First-principles data

## ordered HTa0.5Nb0.5O3 (space group R-3, no. 148)
mBJ results
electron effective mass: 0.76 m_e

## ordered Sn0.75Si0.25O2 (space group C2/m, no. 12)
LDA (VWN) results
hole mass (harmonic mean over directions): 1.456 m_e

## NbScSr3O7 (space group I4mm, no. 107)
PBE+rVV10L results
hole mass (harmonic mean over directions): 1.570 m_e

## SnSb2Te4 (space group R-3m, no. 166), -1.6% (0001) biaxial strain
rev-vdW-DF2 results
calculated band gap: 0.15 eV

## Hf2LaNaO6 (space group I-42m, no. 121), -2% (110) biaxial strain
r2SCAN meta-GGA results
hole mass (harmonic mean over directions): 1.123 m_e
mean in-plane stress, positive in tension: -8.631 GPa

## ordered In0.5Ga0.5S (space group P-6m2, no. 187)
PBE+D3(BJ) results
hole mass (harmonic mean over directions): 0.352 m_e
shear modulus (Hill average): 18.91 GPa
Young's modulus (Hill average): 47.44 GPa
elastic constant C11: 89.77 GPa
elastic constant C12: 27.04 GPa

## InGa3Al2P6 (space group P-4m2), -1% biaxial strain in the (110) plane
PBE0@PBE results
calculated smallest direct gap: 2.683 eV

## Zn2CaN2 (space group P-3m1, no. 164)
GGA-PBE results
volume: 12.7 Å³/atom

## B2 YIr (space group Pm-3m)
GGA-PBEsol results
remark: doubtful
density of states within about 0.2 eV of the Fermi level: 0.245 states/eV per atom
mean Fermi velocity: 2.318 10⁵ m/s

## antimony(III) sulfide (space group R-3m, no. 166)
PET-OMAD-S+D3(BJ) (machine-learned potential) results
remark: without LO-TO splitting
highest zone-center phonon: 293 cm-1

## ScGdSi4 (space group I-4m2, no. 119), fixed GdYSi4 cell
DFT-LDA results
magnetic moment: 1.12 μB/atom

## Mg2TiSiO6 (space group R3)
rigid-ion Morse (force field) results
volume: 9.9 Å³/atom